DFT results

With PET-OMat-S (machine-learned potential), we obtain for Ta2VC (space group P63/mmc) a volume of 14.3 Å³/atom.